Computed values

- 3C-SiC:In (F-43m, [In] = 1.5×10²¹ cm⁻³, 3.12% of Si sites), neutral dopants in a periodic supercell, undoped r2SCAN lattice parameters, without SOC: LAK on r2SCAN geometries (remark: not checked against measurements; its carriers are neither clearly free nor bound; the valence band edge is ill-defined) energy shift on doping of the lowest component of the split valence band maximum in the minority-spin channel -0.371 eV, spectral weight of the lowest minority-spin level formed by the splitting of the top of the valence band 37 %, doping-induced shift of the second-lowest level of the split valence band edge (minority spin) 0.301 eV, spectral weight of the second-lowest-energy component of the split valence band maximum in the minority-spin channel 60 %
- 4H-SiC (P63mc) doped with arsenic to 3.0×10²¹ cm⁻³ (6.25% of the carbon sites), charge-neutral periodic doping, hexagonal site bonded to 4 silicon atoms, cell fixed to the undoped r2SCAN lattice, dopant site symmetry 3m, no spin-orbit interaction: HSE06 on r2SCAN geometries (remark: not checked against measurements; another form is close in energy, and other methods may prefer it; its carriers are neither clearly free nor bound; the valence band edge is ill-defined) energy shift upon doping of the lowest component of the split valence band maximum -0.400 eV, lowest-sublevel spectral weight of the split valence band edge Ev 50 %, shift of the second-lowest VBM sublevel (doped − undoped) 0.781 eV, Bloch spectral weight of the second level of the split VBM in order of increasing energy 43 %
- 3C-SiC:Al (F-43m, [Al] = 1.8×10²¹ cm⁻³, 3.7% of Si sites), neutral dopants in a periodic supercell, undoped r2SCAN lattice parameters, without SOC: LAK on r2SCAN geometries (remark: not checked against measurements) energy shift upon doping of the lowest component of the split valence band maximum -0.440 eV, lowest-sublevel spectral weight of the split valence band edge Ev 12 %, shift of the second-lowest VBM sublevel (doped − undoped) 0.136 eV, Bloch spectral weight of the second level of the split VBM in order of increasing energy 87 %
- 4H-SiC (P63mc) doped with antimony to 1.0×10²¹ cm⁻³ (2.08% of the carbon sites), charge-neutral periodic doping, hexagonal site bonded to 4 silicon atoms, cell fixed to the undoped r2SCAN lattice, dopant site symmetry 3m, no spin-orbit interaction: TASK on r2SCAN geometries (remark: not checked against measurements; another form is close in energy, and other methods may prefer it) energy shift upon doping of the lowest component of the split valence band maximum -0.360 eV, lowest-sublevel spectral weight of the split valence band edge Ev 34 %, shift of the second-lowest VBM sublevel (doped − undoped) 0.290 eV, Bloch spectral weight of the second level of the split VBM in order of increasing energy 60 %
- GaN:Te (P6₃mc) with [Te] = 9.2×10²⁰ cm⁻³ (2.08% of N sites), neutral dopants in a periodic supercell, undoped r2SCAN lattice parameters, without SOC: HSE06 on r2SCAN geometries (remark: not checked against measurements) energy shift upon doping of the lowest component of the split valence band maximum -0.338 eV, lowest-sublevel spectral weight of the split valence band edge Ev 20 %, shift of the second-lowest VBM sublevel (doped − undoped) 0.122 eV, Bloch spectral weight of the second level of the split VBM in order of increasing energy 74 %
- 3C-SiC:Ga (F-43m, [Ga] = 3.0×10²¹ cm⁻³, 6.25% of C sites), neutral dopants in a periodic supercell, undoped r2SCAN lattice parameters, without SOC: TASK on r2SCAN geometries (remark: not checked against measurements; its carriers are neither clearly free nor bound; the valence band edge is ill-defined) majority-spin VB edge shift (doped − undoped), lowest split level -0.566 eV, majority-spin VB edge spectral weight in the lowest split component 59 %, ΔE_VBM (doped − undoped, 2nd-lowest sublevel, maj. spin) 1.461 eV, spectral weight of the second-lowest VBM-derived level (majority spin) 35 %
- bulk ZnO (P63mc) in which molybdenum occupies 6.25% of the zinc positions (impurity density 2.6×10²¹ cm⁻³), neutral dopants in a periodic supercell, undoped r2SCAN lattice parameters, without SOC: LAK on r2SCAN geometries (remark: not checked against measurements) majority-spin VB edge shift (doped − undoped), lowest split level -0.046 eV, majority-spin VB edge spectral weight in the lowest split component 70 %, ΔE_VBM (doped − undoped, 2nd-lowest sublevel, maj. spin) 3.195 eV, spectral weight of the second-lowest VBM-derived level (majority spin) 8 %
- 4H-SiC (P63mc) doped with tin to 3.0×10²¹ cm⁻³ (6.25% of the silicon sites), charge-neutral periodic doping, hexagonal site bonded to 4 carbon atoms, cell fixed to the undoped r2SCAN lattice, dopant site symmetry 3m, no spin-orbit interaction: r2SCAN (remark: not checked against measurements; another form is close in energy, and other methods may prefer it) energy shift upon doping of the lowest component of the split valence band maximum -0.431 eV, lowest-sublevel spectral weight of the split valence band edge Ev 20 %, shift of the second-lowest VBM sublevel (doped − undoped) 0.141 eV, Bloch spectral weight of the second level of the split VBM in order of increasing energy 74 %
- 3C-SiC (F-43m) with B on 1.56% of the C sites (7.6×10²⁰ cm⁻³), periodic array of neutral dopants, at the undoped r2SCAN lattice, no spin-orbit coupling: TASK on r2SCAN geometries (remark: not checked against measurements; its carriers are neither clearly free nor bound; the valence band edge is ill-defined) energy shift on doping of the lowest component of the split valence band maximum in the minority-spin channel -0.187 eV, spectral weight of the lowest minority-spin level formed by the splitting of the top of the valence band 51 %, doping-induced shift of the second-lowest level of the split valence band edge (minority spin) 0.357 eV, spectral weight of the second-lowest-energy component of the split valence band maximum in the minority-spin channel 48 %
- InP (F-43m) with Si on 6.25% of the P sites (1.2×10²¹ cm⁻³), periodic array of neutral dopants, at the undoped r2SCAN+rVV10 lattice, no spin-orbit coupling: TASK on r2SCAN geometries (remark: not checked against measurements) energy shift upon doping of the lowest component of the split valence band maximum -0.663 eV, lowest-sublevel spectral weight of the split valence band edge Ev 11 %, shift of the second-lowest VBM sublevel (doped − undoped) 0.255 eV, Bloch spectral weight of the second level of the split VBM in order of increasing energy 88 %
- 4H-SiC (P63mc) doped with gallium to 1.3×10²¹ cm⁻³ (2.78% of the silicon sites), charge-neutral periodic doping, hexagonal site bonded to 4 carbon atoms, cell fixed to the undoped r2SCAN lattice, dopant site symmetry 3m, no spin-orbit interaction: TASK on r2SCAN geometries (remark: not checked against measurements; another form is close in energy, and other methods may prefer it) energy shift upon doping of the lowest component of the split valence band maximum -0.383 eV, lowest-sublevel spectral weight of the split valence band edge Ev 18 %, shift of the second-lowest VBM sublevel (doped − undoped) 0.164 eV, Bloch spectral weight of the second level of the split VBM in order of increasing energy 80 %
- Si (Fd-3m) with N on 1.85% of the Si sites (9.2×10²⁰ cm⁻³), periodic array of neutral dopants, at the undoped r2SCAN lattice, site symmetry 3m, no spin-orbit coupling: r2SCAN (remark: not checked against measurements; another form is close in energy, and other methods may prefer it) energy shift on doping of the lowest component of the split valence band maximum in the minority-spin channel -0.041 eV, spectral weight of the lowest minority-spin level formed by the splitting of the top of the valence band 79 %, doping-induced shift of the second-lowest level of the split valence band edge (minority spin) 0.072 eV, spectral weight of the second-lowest-energy component of the split valence band maximum in the minority-spin channel 10 %
- 3C-SiC:As (F-43m, [As] = 1.5×10²¹ cm⁻³, 3.12% of C sites), neutral dopants in a periodic supercell, undoped r2SCAN lattice parameters, without SOC: r2SCAN (remark: not checked against measurements) energy shift upon doping of the lowest component of the split valence band maximum -0.794 eV, lowest-sublevel spectral weight of the split valence band edge Ev 7 %, shift of the second-lowest VBM sublevel (doped − undoped) 0.052 eV, Bloch spectral weight of the second level of the split VBM in order of increasing energy 91 %
- Si (Fd-3m) substitutionally doped with 1.5×10²¹ cm⁻³ Tl (3.12 at.%), neutral dopants in a periodic supercell, undoped r2SCAN lattice parameters, without SOC: LAK on r2SCAN geometries (remark: not checked against measurements) energy shift upon doping of the lowest component of the split valence band maximum -0.764 eV, lowest-sublevel spectral weight of the split valence band edge Ev 22 %, shift of the second-lowest VBM sublevel (doped − undoped) 0.407 eV, Bloch spectral weight of the second level of the split VBM in order of increasing energy 74 %
- 2H-MoTe2:P (P63/mmc, [P] = 5.4×10²⁰ cm⁻³, 2.08% of Te sites), non-SOC calculation, bulk layered phase, ordered array of charge-neutral dopants, undoped lattice constants from r2SCAN+rVV10: LAK on r2SCAN+rVV10 geometries (remark: not checked against measurements; its carriers are neither clearly free nor bound; the valence band edge is ill-defined) energy shift on doping of the lowest component of the split valence band maximum in the minority-spin channel -0.179 eV, spectral weight of the lowest minority-spin level formed by the splitting of the top of the valence band 51 %, doping-induced shift of the second-lowest level of the split valence band edge (minority spin) 0.355 eV, spectral weight of the second-lowest-energy component of the split valence band maximum in the minority-spin channel 46 %
- bulk GaN (P63mc) in which silicon occupies 6.25% of the nitrogen positions (impurity density 2.7×10²¹ cm⁻³), neutral dopants in a periodic supercell, undoped r2SCAN lattice parameters, without SOC: LAK on r2SCAN geometries (remark: not checked against measurements; the valence band edge is ill-defined) majority-spin VB edge shift (doped − undoped), lowest split level -0.151 eV, majority-spin VB edge spectral weight in the lowest split component 64 %, ΔE_VBM (doped − undoped, 2nd-lowest sublevel, maj. spin) 1.741 eV, spectral weight of the second-lowest VBM-derived level (majority spin) 21 %
- 3C-SiC:Ge (F-43m, [Ge] = 1.5×10²¹ cm⁻³, 3.12% of C sites), neutral dopants in a periodic supercell, undoped r2SCAN lattice parameters, without SOC: TASK on r2SCAN geometries (remark: not checked against measurements; the valence band edge is ill-defined) energy shift upon doping of the lowest component of the split valence band maximum -0.429 eV, lowest-sublevel spectral weight of the split valence band edge Ev 48 %, shift of the second-lowest VBM sublevel (doped − undoped) 0.533 eV, Bloch spectral weight of the second level of the split VBM in order of increasing energy 50 %
- R3m InGaZnO4 with 25% of the Zn atoms replaced by Si (3.1×10²¹ cm⁻³), Ga/Zn layer-ordered crystal, periodic neutral dopants, pristine r2SCAN cell, no SOC: TASK on r2SCAN geometries (remark: not checked against measurements; the valence band edge is ill-defined) energy shift upon doping of the lowest component of the split valence band maximum -1.251 eV, lowest-sublevel spectral weight of the split valence band edge Ev 18 %, shift of the second-lowest VBM sublevel (doped − undoped) -0.443 eV, Bloch spectral weight of the second level of the split VBM in order of increasing energy 28 %
- β-Ga2O3 (C2/m) with B on 4.17% of the Ga sites (1.6×10²¹ cm⁻³), periodic array of neutral dopants, site beside 4 O, at the undoped r2SCAN lattice, site symmetry m, no spin-orbit coupling: LAK on r2SCAN geometries (remark: not checked against measurements; another form is close in energy, and other methods may prefer it) energy shift upon doping of the lowest component of the split valence band maximum 0.042 eV, lowest-sublevel spectral weight of the split valence band edge Ev 68 %, shift of the second-lowest VBM sublevel (doped − undoped) 0.179 eV, Bloch spectral weight of the second level of the split VBM in order of increasing energy 8 %
- R3m InGaZnO4 with 25% of the Zn atoms replaced by Ge (3.1×10²¹ cm⁻³), Ga/Zn layer-ordered crystal, periodic neutral dopants, pristine r2SCAN cell, no SOC: TASK on r2SCAN geometries (remark: not checked against measurements; the valence band edge is ill-defined) energy shift upon doping of the lowest component of the split valence band maximum -1.071 eV, lowest-sublevel spectral weight of the split valence band edge Ev 25 %, shift of the second-lowest VBM sublevel (doped − undoped) -0.496 eV, Bloch spectral weight of the second level of the split VBM in order of increasing energy 44 %
- 4H-SiC (P63mc) doped with indium to 3.0×10²¹ cm⁻³ (6.25% of the silicon sites), charge-neutral periodic doping, hexagonal site bonded to 4 carbon atoms, cell fixed to the undoped r2SCAN lattice, dopant site symmetry 3m, no spin-orbit interaction: LAK on r2SCAN geometries (remark: not checked against measurements; another form is close in energy, and other methods may prefer it; its carriers are neither clearly free nor bound; the valence band edge is ill-defined) majority-spin VB edge shift (doped − undoped), lowest split level -0.303 eV, majority-spin VB edge spectral weight in the lowest split component 50 %, ΔE_VBM (doped − undoped, 2nd-lowest sublevel, maj. spin) 0.442 eV, spectral weight of the second-lowest VBM-derived level (majority spin) 42 %
- R3m InGaZnO4 with 11.1% of the Zn atoms replaced by W (1.4×10²¹ cm⁻³), crystalline, Ga and Zn in distinct layers, ordered neutral dopants, lattice constants fixed at pristine r2SCAN values, dopant site symmetry m, SOC neglected: LAK on r2SCAN geometries (remark: not checked against measurements) majority-spin VB edge shift (doped − undoped), lowest split level -0.215 eV, majority-spin VB edge spectral weight in the lowest split component 61 %, ΔE_VBM (doped − undoped, 2nd-lowest sublevel, maj. spin) 4.612 eV, spectral weight of the second-lowest VBM-derived level (majority spin) 12 %
- 3C-SiC:N (F-43m, [N] = 1.8×10²¹ cm⁻³, 3.7% of Si sites), periodic doping, neutral charge state, lattice vectors held at pristine r2SCAN values, 3m symmetry at the dopant, SOC off: r2SCAN (remark: not checked against measurements; the valence band edge is ill-defined) majority-spin VB edge shift (doped − undoped), lowest split level -0.027 eV, majority-spin VB edge spectral weight in the lowest split component 64 %, ΔE_VBM (doped − undoped, 2nd-lowest sublevel, maj. spin) 0.190 eV, spectral weight of the second-lowest VBM-derived level (majority spin) 18 %, shift on doping of the third-lowest level into which the valence band edge splits (majority spin) 0.599 eV, spectral weight of the third-lowest level into which the valence band edge splits (majority spin) 9 %
- heavily doped InP (F-43m) with 3.7% substitution of P by Ge ([Ge] = 7.3×10²⁰ cm⁻³), neutral dopants in a periodic supercell, lattice constants fixed at the undoped r2SCAN+rVV10 values, without SOC: TASK on r2SCAN geometries (remark: not checked against measurements) energy shift upon doping of the lowest component of the split valence band maximum -0.356 eV, lowest-sublevel spectral weight of the split valence band edge Ev 26 %, shift of the second-lowest VBM sublevel (doped − undoped) 0.264 eV, Bloch spectral weight of the second level of the split VBM in order of increasing energy 73 %
- Sb-doped In2O3 (Ia-3, 9.5×10²⁰ cm⁻³, 3.12% of In sites substituted), periodic neutral impurity centers of point group -3, first coordination shell of 6 O, pristine r2SCAN lattice vectors, non-SOC calculation: TASK on r2SCAN geometries (remark: not checked against measurements; another form is close in energy, and other methods may prefer it; its carriers just fill a band of the ordered array, and might be free in a random alloy) energy shift upon doping of the lowest component of the split valence band maximum -0.345 eV, lowest-sublevel spectral weight of the split valence band edge Ev 8 %, shift of the second-lowest VBM sublevel (doped − undoped) -0.038 eV, Bloch spectral weight of the second level of the split VBM in order of increasing energy 87 %
- Si (Fd-3m) substitutionally doped with 1.5×10²¹ cm⁻³ In (3.12 at.%), neutral dopants in a periodic supercell, undoped r2SCAN lattice parameters, without SOC: TASK on r2SCAN geometries (remark: not checked against measurements) energy shift upon doping of the lowest component of the split valence band maximum -0.947 eV, lowest-sublevel spectral weight of the split valence band edge Ev 14 %, shift of the second-lowest VBM sublevel (doped − undoped) 0.328 eV, Bloch spectral weight of the second level of the split VBM in order of increasing energy 83 %
- Ce-doped β-Ga2O3 (C2/m, 4.17% of Ga sites substituted, 1.6×10²¹ cm⁻³), periodic supercell, dopant charge state q = 0, site next to 6 O, undoped r2SCAN cell parameters, site point group m, SOC not included: HSE06 on r2SCAN geometries (remark: not checked against measurements) majority-spin VB edge shift (doped − undoped), lowest split level -0.051 eV, majority-spin VB edge spectral weight in the lowest split component 10 %, ΔE_VBM (doped − undoped, 2nd-lowest sublevel, maj. spin) 0.012 eV, spectral weight of the second-lowest VBM-derived level (majority spin) 74 %
- 3C-SiC:B (F-43m, [B] = 1.5×10²¹ cm⁻³, 3.12% of C sites), neutral dopants in a periodic supercell, undoped r2SCAN lattice parameters, without SOC: HSE06 on r2SCAN geometries (remark: not checked against measurements; its carriers are neither clearly free nor bound; the valence band edge is ill-defined) energy shift on doping of the lowest component of the split valence band maximum in the minority-spin channel -0.433 eV, spectral weight of the lowest minority-spin level formed by the splitting of the top of the valence band 32 %, doping-induced shift of the second-lowest level of the split valence band edge (minority spin) 0.471 eV, spectral weight of the second-lowest-energy component of the split valence band maximum in the minority-spin channel 67 %
- heavily doped InP (F-43m) with 1.56% substitution of P by Bi ([Bi] = 3.1×10²⁰ cm⁻³), neutral dopants in a periodic supercell, lattice constants fixed at the undoped r2SCAN+rVV10 values, without SOC: r2SCAN (remark: not checked against measurements) energy shift upon doping of the lowest component of the split valence band maximum -0.302 eV, lowest-sublevel spectral weight of the split valence band edge Ev 13 %, shift of the second-lowest VBM sublevel (doped − undoped) 0.077 eV, Bloch spectral weight of the second level of the split VBM in order of increasing energy 86 %
- bulk ZnO (P63mc) in which titanium occupies 6.25% of the zinc positions (impurity density 2.6×10²¹ cm⁻³), neutral dopants in a periodic supercell, undoped r2SCAN lattice parameters, without SOC: HSE06 on r2SCAN geometries (remark: not checked against measurements) majority-spin VB edge shift (doped − undoped), lowest split level -0.634 eV, majority-spin VB edge spectral weight in the lowest split component 8 %, ΔE_VBM (doped − undoped, 2nd-lowest sublevel, maj. spin) -0.050 eV, spectral weight of the second-lowest VBM-derived level (majority spin) 74 %
- SnO2 (P42/mnm) with P on 6.25% of the Sn sites (1.7×10²¹ cm⁻³), periodic array of neutral dopants, at the undoped r2SCAN lattice, no spin-orbit coupling: LAK on r2SCAN geometries (remark: not checked against measurements) energy shift upon doping of the lowest component of the split valence band maximum -0.352 eV, lowest-sublevel spectral weight of the split valence band edge Ev 8 %, shift of the second-lowest VBM sublevel (doped − undoped) 0.147 eV, Bloch spectral weight of the second level of the split VBM in order of increasing energy 86 %
- ZnO:Sb (P6₃mc) with [Sb] = 5.9×10²⁰ cm⁻³ (1.39% of Zn sites), periodic doping, neutral charge state, lattice vectors held at pristine r2SCAN values, 3m symmetry at the dopant, SOC off: TASK on r2SCAN geometries (remark: not checked against measurements; another form is close in energy, and other methods may prefer it) energy shift upon doping of the lowest component of the split valence band maximum -0.280 eV, lowest-sublevel spectral weight of the split valence band edge Ev 13 %, shift of the second-lowest VBM sublevel (doped − undoped) 0.037 eV, Bloch spectral weight of the second level of the split VBM in order of increasing energy 82 %